| Compound | Space group | Functional | Mean distance between the Co site and its first-shell neighbors [Å] |
|---|---|---|---|
| Sr₂Co₂CP₂ | C2/m | r²SCAN | 1.743 |